Computed values

r²SCAN+rVV10 predicts that amorphous indium gallium tin oxide (In₀.₆₄Ga₀.₂₁Sn₀.₁₅O₁.₅₇₅) (remark: a learned potential made the glass) has a density of 6.509 g/cm3, a Young's modulus of elasticity of 110.549 GPa, an average cation coordination number of 5.442, an average bond length d_avg of 2.097 Å and a formation energy relative to the pure elements of -1.823 eV per atom.
r²SCAN+rVV10 predicts that amorphous Si75Ti25 oxide (remark: a learned potential made the glass) has a density of 2.436 g/cm3, a Young's modulus of elasticity of 63.291 GPa, an average cation coordination number of 4.115, an average bond length d_avg of 1.676 Å and a formation energy relative to the pure elements of -3.027 eV per atom.
r²SCAN gives Co–B–C metallic glass (62 at.% Co, 29 at.% B and 9 at.% C) (remark: a learned potential made the glass) a density of 7.79 g/cm3.
r²SCAN+rVV10 predicts that amorphous Sn54Hf26Si12W8 oxide (remark: a learned potential made the glass) has a density of 6.66 g/cm3.
r²SCAN predicts that Fe–Hf–B metallic glass (67 at.% Fe, 5 at.% Hf and 28 at.% B) (remark: a learned potential made the glass) has a density of 7.91 g/cm3.
r²SCAN+rVV10 gives a-Ge–As–Se (13 at.% Ge, 47 at.% As and 40 at.% Se) (remark: a learned potential made the glass) a density of 4.48 g/cm3.
r²SCAN gives Zr–Nb metallic glass (62 at.% Zr and 38 at.% Nb) (remark: a learned potential made the glass) a density of 7.135 g/cm3, an average number of nearest neighbors per atom of 12.524, an average bond length d_avg of 3.134 Å and a formation energy relative to the pure elements of 0.157 eV per atom.
r²SCAN+rVV10 predicts that a-Si-Mg-B-O-N (cation ratio Si:Mg:B = 50:32:18, N/(N+O) = 0.06) (remark: a learned potential made the glass) has a density of 2.574 g/cm3, a Young's modulus of elasticity of 80.403 GPa, an average cation coordination number of 4.068, an average bond length d_avg of 1.750 Å and a formation energy relative to the pure elements of -2.759 eV per atom.